First-principles data

IrNiO₄ (Cmmm)
functional: r²SCAN+DMFT at 600 K with no U on the anions
ratio of DMFT to DFT optical spectral weight up to 0.5 eV: 57 %
T_vis of a 10 nm film from DMFT: 38.9 %
DMFT solar absorptance of a flat metal surface: 56 %
α_DMFT(λ = 633 nm): 43.8 per μm
DMFT-calculated reflectivity R at λ = 633 nm: 40 %
computed paramagnetic-state gap in the dynamical mean-field theory calculation of optical properties: 0.0 eV

NiCoO3 (R-3)
functional: r²SCAN+DMFT at 600 K with no U on the anions
ratio of DMFT to DFT optical spectral weight up to 0.5 eV: 58 %
T_vis of a 10 nm film from DMFT: 49.5 %
DMFT solar absorptance of a flat metal surface: 59 %
α_DMFT(λ = 633 nm): 40.1 per μm
DMFT-calculated reflectivity R at λ = 633 nm: 39 %
computed paramagnetic-state gap in the dynamical mean-field theory calculation of optical properties: 0.0 eV

Ti₅N₂ (C2/c)
functional: r²SCAN+DMFT at 600 K with no U on the anions
ratio of DMFT to DFT optical spectral weight up to 0.5 eV: 99 %
visible light transmittance of a 10 nm metal film (DMFT): 25 %
flat-surface solar absorptivity calculated by DMFT: 45.8 %
α_DMFT(λ = 5000 nm): 18.7 per μm
DMFT-calculated reflectivity R at λ = 5000 nm: 77 %
computed paramagnetic-state gap in the dynamical mean-field theory calculation of optical properties: 0.0 eV

CaNiN (P42/mmc)
functional: r²SCAN+DMFT at 600 K with no U on the anions
ratio of DMFT to DFT optical spectral weight up to 0.5 eV: 84 %
T_vis of a 10 nm film from DMFT: 68.4 %
DMFT solar absorptance of a flat metal surface: 59 %
α_DMFT(λ = 633 nm): 20.4 per μm
DMFT-calculated reflectivity R at λ = 633 nm: 29 %
computed paramagnetic-state gap in the dynamical mean-field theory calculation of optical properties: 0.0 eV

Ti3N2 (R-3c)
functional: r²SCAN+DMFT at 600 K with no U on the anions
ratio of DMFT to DFT optical spectral weight up to 0.5 eV: 97 %
visible light transmittance of a 10 nm metal film (DMFT): 28 %
flat-surface solar absorptivity calculated by DMFT: 46.5 %
α_DMFT(λ = 5000 nm): 26.2 per μm
DMFT-calculated reflectivity R at λ = 5000 nm: 84 %
computed paramagnetic-state gap in the dynamical mean-field theory calculation of optical properties: 0.0 eV

IrMgO₄ (P2₁/c)
functional: r²SCAN+DMFT at 600 K with no U on the anions
ratio of DMFT to DFT optical spectral weight up to 0.5 eV: 96 %
T_vis of a 10 nm film from DMFT: 44.7 %
DMFT solar absorptance of a flat metal surface: 59 %
α_DMFT(λ = 633 nm): 36.6 per μm
DMFT-calculated reflectivity R at λ = 633 nm: 38 %
computed paramagnetic-state gap in the dynamical mean-field theory calculation of optical properties: 0.0 eV

Ti₈O₂N₃ (C2/m)
functional: r²SCAN+DMFT at 600 K with no U on the anions
ratio of DMFT to DFT optical spectral weight up to 0.5 eV: 97 %
visible light transmittance of a 10 nm metal film (DMFT): 24 %
flat-surface solar absorptivity calculated by DMFT: 38.9 %
α_DMFT(λ = 5000 nm): 27.2 per μm
DMFT-calculated reflectivity R at λ = 5000 nm: 84 %
computed paramagnetic-state gap in the dynamical mean-field theory calculation of optical properties: 0.0 eV

Ti₄ZnN₃ (P6₃/mmc)
functional: r²SCAN+DMFT at 600 K with no U on the anions
ratio of DMFT to DFT optical spectral weight up to 0.5 eV: 97 %
visible light transmittance of a 10 nm metal film (DMFT): 30 %
flat-surface solar absorptivity calculated by DMFT: 40.2 %
α_DMFT(λ = 5000 nm): 28.8 per μm
DMFT-calculated reflectivity R at λ = 5000 nm: 85 %
computed paramagnetic-state gap in the dynamical mean-field theory calculation of optical properties: 0.0 eV

SnTi₂N (P6₃/mmc)
functional: r²SCAN+DMFT at 600 K with no U on the anions
ratio of DMFT to DFT optical spectral weight up to 0.5 eV: 94 %
visible light transmittance of a 10 nm metal film (DMFT): 29 %
flat-surface solar absorptivity calculated by DMFT: 41.3 %
α_DMFT(λ = 5000 nm): 47.0 per μm
DMFT-calculated reflectivity R at λ = 5000 nm: 93 %
computed paramagnetic-state gap in the dynamical mean-field theory calculation of optical properties: 0.0 eV

Ti₈CN₇ (Fm3̄m)
functional: r²SCAN+DMFT at 600 K with no U on the anions
ratio of DMFT to DFT optical spectral weight up to 0.5 eV: 92 %
visible light transmittance of a 10 nm metal film (DMFT): 70 %
flat-surface solar absorptivity calculated by DMFT: 32.1 %
α_DMFT(λ = 5000 nm): 62.9 per μm
DMFT-calculated reflectivity R at λ = 5000 nm: 95 %
computed paramagnetic-state gap in the dynamical mean-field theory calculation of optical properties: 0.0 eV

TiHfCN (R3m)
functional: r²SCAN+DMFT at 600 K with no U on the anions
ratio of DMFT to DFT optical spectral weight up to 0.5 eV: 99 %
visible light transmittance of a 10 nm metal film (DMFT): 60 %
flat-surface solar absorptivity calculated by DMFT: 45.9 %
α_DMFT(λ = 5000 nm): 59.9 per μm
DMFT-calculated reflectivity R at λ = 5000 nm: 97 %
computed paramagnetic-state gap in the dynamical mean-field theory calculation of optical properties: 0.0 eV

Ti5TaN6 (C2/m)
functional: r²SCAN+DMFT at 600 K with no U on the anions
ratio of DMFT to DFT optical spectral weight up to 0.5 eV: 90 %
visible light transmittance of a 10 nm metal film (DMFT): 63 %
flat-surface solar absorptivity calculated by DMFT: 21.3 %
α_DMFT(λ = 5000 nm): 75.5 per μm
DMFT-calculated reflectivity R at λ = 5000 nm: 97 %
computed paramagnetic-state gap in the dynamical mean-field theory calculation of optical properties: 0.0 eV

RuTiO₄ (Cmmm)
functional: r²SCAN+DMFT at 600 K with no U on the anions
ratio of DMFT to DFT optical spectral weight up to 0.5 eV: 67 %
T_vis of a 10 nm film from DMFT: 64.9 %
DMFT solar absorptance of a flat metal surface: 71 %
α_DMFT(λ = 633 nm): 9.0 per μm
DMFT-calculated reflectivity R at λ = 633 nm: 20 %
computed paramagnetic-state gap in the dynamical mean-field theory calculation of optical properties: 0.0 eV

V₂SnO₆ (P3̄1m)
functional: r²SCAN+DMFT at 600 K with no U on the anions
ratio of DMFT to DFT optical spectral weight up to 0.5 eV: 77 %
T_vis of a 10 nm film from DMFT: 78.6 %
DMFT solar absorptance of a flat metal surface: 73 %
α_DMFT(λ = 633 nm): 8.1 per μm
DMFT-calculated reflectivity R at λ = 633 nm: 14 %
computed paramagnetic-state gap in the dynamical mean-field theory calculation of optical properties: 0.0 eV

Ti8N5 (P-4m2)
functional: r²SCAN+DMFT at 600 K with no U on the anions
ratio of DMFT to DFT optical spectral weight up to 0.5 eV: 96 %
T_vis of a 10 nm film from DMFT: 27.5 %
DMFT solar absorptance of a flat metal surface: 41 %
α_DMFT(λ = 633 nm): 65.3 per μm
DMFT-calculated reflectivity R at λ = 633 nm: 56 %
computed paramagnetic-state gap in the dynamical mean-field theory calculation of optical properties: 0.0 eV

Ti₉ScN₁₀ (P1̄)
functional: r²SCAN+DMFT at 600 K with no U on the anions
ratio of DMFT to DFT optical spectral weight up to 0.5 eV: 92 %
T_vis of a 10 nm film from DMFT: 73 %
DMFT solar absorptance of a flat metal surface: 29 %
α_DMFT(λ = 633 nm): 52.7 per μm
DMFT-calculated reflectivity R at λ = 633 nm: 78 %
computed paramagnetic-state gap in the dynamical mean-field theory calculation of optical properties: 0.0 eV

Ni3AlO6 (P-3m1)
functional: r²SCAN+DMFT at 600 K with no U on the anions
ratio of DMFT to DFT optical spectral weight up to 0.5 eV: 20 %
visible light transmittance of a 10 nm metal film (DMFT): 52 %
flat-surface solar absorptivity calculated by DMFT: 73.7 %
α_DMFT(λ = 5000 nm): 8.2 per μm
DMFT-calculated reflectivity R at λ = 5000 nm: 55 %
computed paramagnetic-state gap in the dynamical mean-field theory calculation of optical properties: 0.0 eV

Ti₂ScN₃ (Immm)
functional: r²SCAN+DMFT at 600 K with no U on the anions
ratio of DMFT to DFT optical spectral weight up to 0.5 eV: 95 %
visible light transmittance of a 10 nm metal film (DMFT): 79 %
flat-surface solar absorptivity calculated by DMFT: 36.9 %
α_DMFT(λ = 5000 nm): 57.2 per μm
DMFT-calculated reflectivity R at λ = 5000 nm: 96 %
computed paramagnetic-state gap in the dynamical mean-field theory calculation of optical properties: 0.0 eV

ZrTiN2 (R-3m)
functional: r²SCAN+DMFT at 600 K with no U on the anions
ratio of DMFT to DFT optical spectral weight up to 0.5 eV: 96 %
T_vis of a 10 nm film from DMFT: 65.2 %
DMFT solar absorptance of a flat metal surface: 22 %
α_DMFT(λ = 633 nm): 64.3 per μm
DMFT-calculated reflectivity R at λ = 633 nm: 84 %
computed paramagnetic-state gap in the dynamical mean-field theory calculation of optical properties: 0.0 eV